Computed values

With HSE06, we obtain for a vacancy–boron defect pair (Va<sub>N</sub>–B<sub>Si</sub>) in beta-silicon nitride (charge +1, spin 1/2, on the N site with 3 Si at a mean 1.73 Å, about Cs symmetry, nucleus: N with 3 Si at 1.69 to 1.75 Å, 1.69 Å from the atom with the most spin) (remark: this charge is never the stable one) a p-orbital spin population in the atom's PAW sphere of 0.052 electrons. With HSE06, we obtain for nitrogen at the oxygen position in quartz (silica) (P3<sub>2</sub>21) (charge +1, spin 1, about C1 symmetry, nucleus: O with 2 Si at 1.58 to 1.63 Å, 2.66 Å from the atom with the most spin) (remark: HSE06, which gave the structure, may spread the hole too far) a p-orbital spin population in the atom's PAW sphere of 0.025 electrons. With HSE06, we obtain for iron at the titanium position in anatase titanium dioxide (I4<sub>1</sub>/amd) (charge +2, spin 2, about Cs symmetry, nucleus: O with 1 Fe at 1.86 Å and 2 Ti at 1.99 to 2.01 Å, 1.86 Å from the atom with the most spin) (remark: a lower, rearranged state exists) a p-orbital spin population in the atom's PAW sphere of 0.023 electrons. Calculations on Ge on Al's site in wurtzite AlN (P63mc) (charge 0, spin 1/2, about Cs symmetry, nucleus: N with 3 Al at 1.86 to 1.90 Å and 1 Ge at 1.99 Å, 1.99 Å from the atom with the most spin, mean of 2 alike) with HSE06 (remark: this charge is never the stable one) yield a p-orbital spin population in the atom's PAW sphere of 0.088 electrons. Calculations on Fe on Sn's site in rutile SnO2 (P42/mnm) (charge 0, spin 2, about D2h symmetry, nucleus: O with 1 Fe at 1.91 Å and 2 Sn at 2.11 to 2.12 Å, 1.91 Å from the atom with the most spin, mean of 4 alike) with HSE06 yield a p-orbital spin population in the atom's PAW sphere of -0.014 electrons. With HSE06, we obtain for zinc at the gallium position in β-gallium oxide (C2/m) (charge 0, spin 1/2, on the Ga site with 4 O at a mean 1.84 Å, about Cs symmetry, nucleus: O with 1 Zn at 2.02 Å and 2 Ga at 2.04 to 2.05 Å, with the most spin) a p-orbital spin population in the atom's PAW sphere of 0.696 electrons. Calculations on a vacancy of Hf in HfZrO4 (Pc) (polar orthorhombic phase, Hf and Zr in alternate (001) planes, charge -3, spin 1/2, about C1 symmetry, nucleus: O with 2 Zr at 2.15 to 2.31 Å, 2 Hf at 2.16 to 2.26 Å and 1 O at 2.20 Å, 2.2 Å from the atom with the most spin) with HSE06 (remark: this charge is never the stable one) yield a p-orbital spin population in the atom's PAW sphere of 0.150 electrons. Calculations on a nitrogen–aluminum defect pair (N<sub>i</sub>–Al<sub>Ga</sub>) in wurtzite gallium nitride (P6<sub>3</sub>mc) (charge +1, spin 1, about Cs symmetry, nucleus: N with 1 N at 1.26 Å and 2 Ga at 1.96 Å, part of the defect and with the most spin) with HSE06 yield a p-orbital spin population in the atom's PAW sphere of 0.553 electrons. With HSE06, we obtain for a vacant hafnium site in zircon-type hafnium silicate (charge +2, spin 1, about C2 symmetry, nucleus: O with 1 Si at 1.63 Å and 2 Hf at 2.12 to 2.33 Å, 2.65 Å from the atom with the most spin, mean of 2 alike) (remark: the state is in doubt) a p-orbital spin population in the atom's PAW sphere of 0.041 electrons. With HSE06, we obtain for a lithium–fluorine defect pair (Li<sub>Zn</sub>–F<sub>O</sub>) in monoclinic IGZO (P2/m) (Ga and Zn ordered in rows, charge +1, spin 1/2, on the O site with 3 In and 1 Zn at a mean 2.12 Å, about Cs symmetry, nucleus: O with 2 Ga at 1.91 to 2.09 Å and 2 Zn at 1.98 to 2.02 Å, 2.69 Å from the atom with the most spin, mean of 2 alike) a p-orbital spin population in the atom's PAW sphere of 0.038 electrons. Calculations on a hydrogen–vacancy defect pair (H<sub>i</sub>–Va<sub>N</sub>) in sinoite (disilicon dinitride oxide) (charge +1, spin 1/2, about C1 symmetry, nucleus: N with 3 Si at 1.69 to 1.74 Å, 1.69 Å from the atom with the most spin) with HSE06 (remark: this charge is never the stable one) yield a p-orbital spin population in the atom's PAW sphere of 0.056 electrons. Calculations on a hydrogen–chlorine defect pair (H<sub>i</sub>–Cl<sub>O</sub>) in α-alumina (R-3c) (charge +1, spin 1/2, about C1 symmetry, nucleus: O with 4 Al at 1.86 to 1.98 Å and 1 H at 2.03 Å, 2.03 Å from the atom with the most spin) with HSE06 (remark: this charge is never the stable one) yield a p-orbital spin population in the atom's PAW sphere of 0.041 electrons. With HSE06, we obtain for a vacancy–fluorine defect pair (Va<sub>O</sub>–F<sub>O</sub>) in monoclinic hafnium oxide (charge -2, spin 1/2, on the O site with 4 Hf at a mean 2.20 Å and the O site with 3 Hf at a mean 2.08 Å, about C1 symmetry, nucleus: O with 4 Hf at 2.08 to 2.26 Å, 2.13 Å from the atom with the most spin) a p-orbital spin population in the atom's PAW sphere of 0.018 electrons. With HSE06, we obtain for carbon at the oxygen position in monoclinic zirconia (P2<sub>1</sub>/c) (charge +3, spin 1/2, on the O site with 3 Zr at a mean 2.09 Å, about C1 symmetry, nucleus: O with 1 C at 1.39 Å and 3 Zr at 2.21 to 2.65 Å, 1.39 Å from the atom with the most spin) a p-orbital spin population in the atom's PAW sphere of 0.058 electrons. With HSE06, we obtain for a vacancy–gallium defect pair (Va<sub>Zn</sub>–Ga<sub>Zn</sub>) in wurtzite zinc oxide (charge +1, spin 1, about Cs symmetry, nucleus: O with 3 Zn at 1.89 to 1.91 Å, 3.49 Å from the atom with the most spin) a p-orbital spin population in the atom's PAW sphere of 0.036 electrons.